| crystal | symmetry | functional | interband ε_2 averaged over 800–2500 nm |
|---|---|---|---|
| AuGeSb2 | I-42d | r2SCAN+rVV10 | 17 |
| LaRu2C2 | Fddd | r2SCAN | 16 |
| Ca2Pd2Au15 | R-3m | r2SCAN | 23 |
| In4GeS3 | Pmmn | r2SCAN+rVV10 | 6.4 |